Relaxed structures from a DFT study of a vacancy of Cd next to interstitial H in CdTe (F-43m)

They can include metastable forms and reference structures, such as a clean host or a free molecule. Learned potentials proposed many of the starting structures, and made any amorphous part.

A periodic cell (Cd127HTe128, charge -1), relaxed in r2SCAN:
256
Lattice="-13.1149 13.1149 13.1149 13.1149 -13.1149 13.1149 13.1149 13.1149 -13.1149" pbc="T T T"
Cd 13.111 9.835 -9.836
Te 14.755 8.196 -8.198
Te 11.473 11.478 -8.198
Cd 13.114 6.558 -6.556
Cd 9.831 9.837 -6.558
Cd 6.557 13.114 -6.558
Te 8.199 4.924 -4.919
Te 14.756 4.919 -4.92
Te 11.477 8.202 -4.918
Te 8.196 11.478 -4.915
Te 4.918 14.756 -4.916
Cd 13.113 3.283 -3.279
Cd 19.685 3.286 -3.285
Cd 9.835 6.564 -3.277
Cd 16.393 6.563 -3.278
Cd 6.551 9.835 -3.278
Cd 13.109 9.844 -3.268
Cd 3.284 13.111 -3.273
Cd 9.838 13.113 -3.267
Cd 6.561 16.389 -3.269
Te 8.19 1.644 -1.645
Te 4.914 4.921 -1.643
Te 11.476 4.924 -1.637
Te 18.033 4.919 -1.644
Te 8.194 8.201 -1.638
Te 14.756 8.203 -1.638
Te 4.928 11.483 -1.628
Te 11.477 11.481 -1.628
Te 1.64 14.756 -1.639
Te 8.203 14.758 -1.629
Te 4.916 18.038 -1.641
Cd 6.563 0.002 0.007
Cd 13.115 0.001 0
Cd 3.264 3.282 -0.011
Cd 9.831 3.283 -0.004
Cd 16.395 3.279 -0.006
Cd 6.553 6.558 -0.004
Cd 13.112 6.572 0.007
Cd 3.278 9.836 -0.006
Cd 9.828 9.843 0.013
Cd -0.001 13.114 0
Cd 6.582 13.109 0.026
Cd 3.287 16.389 0.005
Cd -0.002 19.666 0.006
Te 1.635 -1.635 1.64
Te 8.198 -1.643 1.642
Te 21.305 -1.638 1.642
Te 4.912 1.643 1.633
Te 11.472 1.642 1.637
Te 18.034 1.638 1.634
Te 1.637 4.924 1.642
Te 8.195 4.921 1.639
Te 14.752 4.915 1.633
Te 4.918 8.202 1.638
Te 11.477 8.208 1.643
Te 1.641 11.478 1.639
Te 4.928 14.758 1.646
Te 1.642 18.031 1.642
Te 8.227 11.492 1.671
Cd 19.666 -3.28 3.278
Cd 3.28 0.003 3.279
Cd 9.838 0 3.282
Cd 16.393 0.001 3.274
Cd 22.952 0.006 3.27
Cd -0.006 3.277 3.27
Cd 6.553 3.283 3.275
Cd 13.108 3.287 3.28
Cd 19.669 3.282 3.274
Cd 3.28 6.564 3.278
Cd 9.831 6.576 3.275
Cd 16.379 6.567 3.274
Cd -0.001 9.837 3.274
Cd 6.569 9.843 3.271
Cd 12.984 9.949 3.33
Cd 3.289 13.114 3.281
Cd -0.001 16.391 3.281
Cd 6.593 16.369 3.304
Cd 3.287 19.668 3.283
Cd 9.944 13.026 3.387
Te 21.306 -4.919 4.92
Te 4.918 -1.641 4.917
Te 11.476 -1.641 4.919
Te 18.028 -1.639 4.92
Te 1.637 1.642 4.917
Te 8.194 1.642 4.916
Te 14.751 1.641 4.915
Te 21.31 1.641 4.916
Te -1.642 4.92 4.916
Te 4.919 4.924 4.92
Te 11.475 4.93 4.918
Te 18.027 4.924 4.914
Te 1.638 8.202 4.92
Te 8.2 8.208 4.92
Te 14.71 8.208 4.872
Te -1.642 11.478 4.915
Te 4.928 11.481 4.92
Te 8.238 14.748 4.925
Te 1.641 14.754 4.919
Te -1.642 18.035 4.916
Te 4.927 18.027 4.915
Te 11.651 11.627 5.093
Cd 9.886 9.95 6.427
Cd 3.284 -3.284 6.562
Cd 9.838 -3.29 6.559
Cd 16.385 -3.288 6.552
Cd 0.002 -0.002 6.56
Cd 6.557 0.001 6.559
Cd 13.116 -0.002 6.559
Cd -3.276 3.276 6.558
Cd 3.278 3.283 6.557
Cd 9.837 3.287 6.552
Cd 16.395 3.279 6.554
Cd -6.55 6.55 6.555
Cd 0 6.558 6.557
Cd 6.563 6.573 6.556
Cd 13.12 6.578 6.563
Cd -3.279 9.835 6.554
Cd 3.288 9.844 6.552
Cd 0.001 13.113 6.559
Cd 6.599 13.118 6.554
Cd -3.288 16.393 6.551
Cd 3.289 16.392 6.559
Te 4.929 -4.929 8.19
Te 11.477 -4.929 8.191
Te 18.026 -4.919 8.2
Te 1.642 -1.642 8.198
Te 8.196 -1.642 8.195
Te 14.756 -1.64 8.199
Te -1.639 1.638 8.199
Te 4.913 1.638 8.197
Te 11.472 1.641 8.195
Te -4.916 4.915 8.2
Te 1.637 4.919 8.2
Te 8.19 4.916 8.195
Te 14.75 4.917 8.193
Te -1.642 8.196 8.198
Te 4.918 8.203 8.2
Te 11.429 8.209 8.153
Te -4.918 11.48 8.193
Te 1.639 11.473 8.199
Te 8.224 11.48 8.193
Te -1.642 14.757 8.194
Te 4.928 14.753 8.191
Cd 9.887 13.246 9.722
Cd 9.828 -6.57 9.83
Cd 16.371 -6.579 9.814
Cd 6.551 -3.279 9.837
Cd 13.109 -3.289 9.828
Cd 3.271 0.005 9.846
Cd 9.831 0.001 9.836
Cd 0.001 3.277 9.847
Cd 6.551 3.28 9.838
Cd 13.111 3.279 9.838
Cd -3.275 6.553 9.845
Cd 3.279 6.564 9.836
Cd 9.832 6.568 9.822
Cd 16.387 6.554 9.83
Cd -6.555 9.843 9.83
Cd 0.003 9.831 9.842
Cd 6.579 9.859 9.814
Cd -3.279 13.118 9.838
Cd 3.288 13.12 9.828
Cd -6.569 16.398 9.822
Cd 12.983 9.777 9.895
Cd -9.778 13.246 9.895
Te 14.71 -11.43 11.464
Te 11.478 -8.201 11.464
Te 8.195 -4.919 11.471
Te 14.756 -4.919 11.47
Te 4.912 -1.642 11.477
Te 11.477 -1.639 11.471
Te 1.634 1.638 11.486
Te 8.191 1.638 11.478
Te -1.643 4.912 11.486
Te 4.913 4.92 11.476
Te 11.471 4.925 11.47
Te -4.924 8.199 11.474
Te 1.631 8.186 11.487
Te 8.194 8.201 11.472
Te 14.746 8.198 11.474
Te -8.199 11.484 11.474
Te -1.642 11.474 11.476
Te 4.918 11.473 11.47
Te 11.429 11.519 11.464
Te 1.638 14.753 11.471
Te 8.2 14.751 11.464
Cd 9.832 -9.833 13.096
Cd 6.554 -6.554 13.114
Cd 13.113 -6.564 13.1
Cd 3.256 -3.256 13.137
Cd 9.835 -3.28 13.109
Cd 6.542 0.002 13.122
Cd 3.272 3.286 13.128
Cd 9.832 3.283 13.111
Cd -6.55 6.549 13.123
Cd 0.005 6.532 13.141
Cd 6.556 6.562 13.111
Cd -9.843 9.843 13.117
Cd -3.275 9.827 13.12
Cd 3.279 9.836 13.109
Cd 9.832 9.85 13.104
Cd 6.564 13.117 13.1
Cd -0.004 0.003 13.157
Cd -3.254 3.254 13.152
Te 11.475 -11.476 14.742
Te 11.477 -4.92 14.749
Te 8.199 -1.638 14.748
Te -8.199 8.199 14.749
Te 11.471 8.203 14.748
Te 8.196 -8.196 14.751
Te 4.914 -4.915 14.751
Te 1.635 -1.635 14.782
Te -1.633 1.633 14.796
Te 4.906 1.637 14.758
Te 11.473 1.642 14.752
Te -4.914 4.914 14.759
Te 1.622 4.887 14.786
Te 8.193 4.92 14.753
Te -1.644 8.187 14.761
Te 4.913 8.197 14.753
Te 1.636 11.473 14.754
Cd 9.832 -6.554 16.389
Cd 6.547 -3.265 16.389
Cd 9.827 0.006 16.395
Cd 3.165 0.131 16.445
Cd 6.538 3.283 16.39
Cd -3.254 6.521 16.419
Cd 3.271 6.545 16.386
Cd 9.832 6.562 16.389
Cd -6.554 9.827 16.398
Cd 0.001 9.826 16.396
Cd 0.089 3.171 16.502
Te 8.191 -4.913 18.028
Te 4.907 -1.596 17.987
Te 8.184 1.64 18.033
Te -1.633 4.876 18.04
Te 4.906 4.915 18.035
Te -4.912 8.187 18.03
Te 1.633 8.187 18.035
Te 1.487 1.464 18.209
Cd 3.339 -3.339 19.54
Cd 3.165 3.228 19.542
Cd 6.536 -0.005 19.678
Cd -6.532 6.532 19.678
Cd -0.004 6.516 19.669
Cd 6.542 6.551 19.671
Cd -3.171 3.17 19.762
H 0.828 -0.828 20.499
Te -1.464 1.463 21.16
Te 4.917 -4.918 21.303
Te 4.906 1.686 21.268
Te -4.887 4.886 21.295
Te 1.635 4.891 21.308
Te 1.79 -1.791 21.461
Cd -0.131 3.227 22.837
Cd 0.005 -0.006 26.209
